[r2SCAN+U] olivine FePO4 [Pnma]: Fe phonon band center = 247 cm⁻¹, P phonon band center = 632 cm⁻¹, O phonon band center = 519 cm⁻¹
[r2SCAN] V3Te [Pm-3n]: V phonon band center = 238 cm⁻¹, Te phonon band center = 166 cm⁻¹